First-principles data

| compound | symmetry | theory | result |
|---|---|---|---|
| triclinic CuO14S2Tb2Te2 | P-1 | DFT-r2SCAN | elastic modulus c11 129 GPa; elastic modulus c12 26.0 GPa; elastic modulus c13 42.6 GPa; elastic modulus c22 109 GPa; elastic modulus c23 40.8 GPa; elastic modulus c33 89.3 GPa |
| orthorhombic Eu-In compound Eu2In | Pnma | DFT-r2SCAN | elastic modulus c11 35.4 GPa; elastic modulus c12 17.6 GPa; elastic modulus c13 11.0 GPa; elastic modulus c22 54.0 GPa; elastic modulus c23 20.8 GPa; elastic modulus c33 50.3 GPa |
| monoclinic Mn2PdTe4 (manganese palladium telluride) | C2/m | DFT-r2SCAN | elastic modulus c46 0.7 GPa |
| La4Pd5Pt2 | P2/m | DFT-r2SCAN | elastic modulus c46 3.4 GPa |
| SrLa5Se6 | C2/m | r²SCAN+rVV10 | elastic modulus c44 59.2 GPa; elastic modulus c55 58.7 GPa; elastic modulus c66 39.4 GPa; elastic modulus c15 -27.6 GPa; elastic modulus c25 28.0 GPa; elastic modulus c35 0.1 GPa |
| tetragonal Y5InTe4 (yttrium indium telluride) | I4/m | r²SCAN+rVV10 | elastic modulus c16 21.3 GPa |
| Y(CH3ON)2(HCO2)3 | C2 | DFT-r2SCAN | elastic modulus c44 13.1 GPa; elastic modulus c55 11.3 GPa; elastic modulus c66 23.0 GPa; elastic modulus c15 1.0 GPa; elastic modulus c25 -0.8 GPa; elastic modulus c35 -2.1 GPa |
| triclinic MnAu2(CN)8·8H2O | P-1 | r²SCAN+rVV10 | elastic modulus c44 10.9 GPa; elastic modulus c55 8.5 GPa; elastic modulus c66 5.5 GPa; elastic modulus c14 1.3 GPa; elastic modulus c15 2.5 GPa; elastic modulus c16 0.0 GPa |